Computed values

At the DFT-PBEsol level, Pd₃AsSe (C2/m, No. 12) shows an elastic Debye temperature of 206.6 K.
At the DFT-PBEsol level, AuRh₂La₂ (P2/m, No. 10) shows an elastic Debye temperature of 182.1 K.
At the DFT-PBEsol level, CuYCaTe₃ (P2₁/m, No. 11) shows an elastic Debye temperature of 188.0 K.
According to PET-OMat-S+D3(BJ) (machine-learned potential), Al₃Ga₂P₄As (Imm2, No. 44) has an elastic Debye temperature of 447.4 K.
At the SevenNet-0 (machine-learned potential) level, InAl₃O₆ (C2/m, No. 12) shows an elastic Debye temperature of 586.9 K.
According to Stillinger-Weber (force field), Zn₃CdS₃Te (Imm2, No. 44) has an elastic Debye temperature of 308.0 K.
According to MACE-MPA-0 (machine-learned potential), AlAg₄CuCo₂ (P4mm, No. 99) has an elastic Debye temperature of 292.7 K.
At the DFT-PBEsol level, HfSbTe (Immm, No. 71) shows an elastic Debye temperature of 271.6 K.
According to SevenNet-0 (machine-learned potential), Cu₂SrBaO₈ (P1, No. 1) (remark: doubtful: it relaxed to a cell whose proportions differ from the given one's by over 8%) has an elastic Debye temperature of 252.8 K.
At the DFT-PBEsol level, CdLiPSe₄ (I4̄, No. 82) shows an elastic Debye temperature of 155.4 K.
At the PET-OMAD-S (machine-learned potential) level, Pt₃Ag₅Ta (Imm2, No. 44) shows an elastic Debye temperature of 248.2 K.
According to DFT-PBEsol, CuTa (P4/nmm, No. 129) has an elastic Debye temperature of 243.2 K.